DFT-r2SCAN predicts that the point defect Co(In) in c-In2O3 (In site type: 6 × O at mean 2.18 Å, spin polarization 4 μB at q = 0 and 3 μB at q = -1) (remark: the spin is unsure; a lower electronic state was found; one charge would lose its carrier to a band; this method missed its lab check) has a transition level above valence band (0/-1) of 1.72 eV and a transition level below conduction band (0/-1) of -0.05 eV.
optB88-vdW//rev-vdW-DF2 predicts that O3* → O2* + O* on Ru(0001) at a MeCp precoverage of 1.9 nm⁻² (1.59 nm² surface supercell) (remark: the same calculation in rev-vdW-DF2 missed its lab check on clean surfaces' barriers; no saddle, as the path falls straight to the products; a reactant or product has no intact minimum) has an energy of the proposed path's top relative to the gas-phase reactant of -3.91 eV.
binary-encounter-Bethe (BEB) theory on Hartree-Fock orbitals with an ωB97M-V threshold predicts that gaseous GeHEt3 (name: triethylgermane) (remark: this method missed its lab check) has a peak total electron-impact ionization cross section of 20.7 Å².
BEEF-vdW on rev-vdW-DF2 geometries gives an ordered monolayer of the thiol C12H23F3S (R-SH → RS* + ½ H2, R = 12,12,12-trifluorododecyl) on clean Pt(111) (areal density 5 nm⁻², 1-molecule supercell) (remark: this kind of calculation missed its lab check; such changes were mostly too negative) a change in work function on coating of -0.39 eV.
rev-vdW-DF2 with HSE06 band edges gives the point defect Bi(Ga) in zinc-blende GaSb (F-43m) (each chemical potential set to the energy per atom of the pure element) (remark: an unsure finite-size correction; not checked against measurements) a formation energy with Fermi level in mid gap of 1.73 eV and a most stable charge with Fermi level in mid gap of 0.00 e.
PBEsol ΔSCF on r2SCAN+rVV10 geometries gives a C atom (bonded to H and 2 C, and to Si of the surface) of intact adsorbed RuCp2 on clean (010)-oriented NiSi surface (Pnma convention, b shorter than a and c) (adsorbate coverage of 0.89 per nm²) (remark: its lab check passed, but had no case like this; the thin slab distorts; the surface is metastable, as it has a lower form; partly dissociated, with a bond stretched by over 18%) a core-level C 1s binding energy (from the Fermi level, calibrated to one measured line) of 284.40 eV.
binary-encounter-Bethe (BEB) theory on G0W0 levels//ωB97X-D3(BJ) predicts that gaseous Zn(NHMe) (name: (methylamido)zinc) (remark: not checked against measurements) has a total electron-impact ionization cross section at 50 eV of 8.63 Å², a total electron-impact ionization cross section at 70 eV of 9.16 Å², a total electron-impact ionization cross section at 100 eV of 9.06 Å², a total electron-impact ionization cross section at 200 eV of 7.62 Å², a total electron-impact ionization cross section at 500 eV of 4.87 Å² and a total electron-impact ionization cross section at 1000 eV of 3.10 Å².
r2SCAN-D4/SMD//B3LYP-D4 gives the aqueous oxidation of the Ge-H bond of Ge(GeH3)3-H (a cluster model of germanium) by peracetic acid with HF (3 further explicit waters, etchant at 1 mol/L, its parts already together, one-step oxidation) (remark: this method missed its lab check; the change with temperature is unreliable; B3LYP-D4 and ωB97M-V disagree, so the saddle may be misplaced; ωB97M-V's barriers for Ge and SiGe are far above those from measured etch rates) a log10 of the Eyring rate per bond in s⁻¹ (80 °C, 1 mol/L of preassociated etchant) of 2.8.
LC-ωPBE-D3(BJ)/SMD//B3LYP-D4 with no outer waters gives the aqueous conversion of [MoO2(C2HO4)2(H2O)] (distorted octahedral, singlet, ligand bound by 3 carboxyl O, protonated at carboxyl O ×2) to [MoO2(C2HO4)2] (octahedral, singlet, ligand bound by 4 carboxyl O, protonated at carboxyl O ×2) (balanced by liquid water; ligand, in any protonation state: oxalate) (remark: not checked against measurements) a standard Gibbs energy change at 25 °C of -12.8 kJ/mol.
LAK on r2SCAN geometries predicts that a Zn atom (neighbours O at 1.89, 1.96 and 2.02 Å; H at 1.68 Å; nearest metal Zn at 2.73 Å; 1.68 Å from the defect) at an O vacancy holding one H (charge +1; as H on metal; the missing O was bonded to 1 In and 3 Zn; nearest metals Zn at 1.7 Å, In at 1.9 Å, Zn at 2.2 Å, Zn at 2.7 Å and In at 3.3 Å) in amorphous oxide of In and Zn in the atomic ratio 1:2 (remark: such values missed their lab check; a learned potential made the glass) has a quadrupole coupling C_Q of ⁶⁷Zn of -22.6 MHz and a field-gradient asymmetry η of 0.46.
HSE06 on r2SCAN geometries predicts that an In atom (bonded to 5 O at 2.04 to 2.15 Å) in amorphous oxide of In and Zn in the atomic ratio 2:1 (undefected host, quenched structure no. 8) (remark: such values missed their lab check, which had only other elements; a learned potential made the glass) has a quadrupole coupling C_Q of ¹¹⁵In of 236 MHz.
rev-vdW-DF2 gives SiF2I(ads) → SiFI(ads) + F(ads) on Ti5Si3(0001) with mixed Si/Ti termination (remark: the program warned about an electronic state; the barrier may be too low, as DFT didn't follow the whole path) a Si-F distance in the transition state (breaking bond) of 2.45 Å, a magnitude of the transition state's imaginary frequency (rigid slab) of 87 cm-1, a net Bader charge on the adsorbate in the transition state of -1.17 e and a zero-point correction to the forward barrier of -0.03 eV.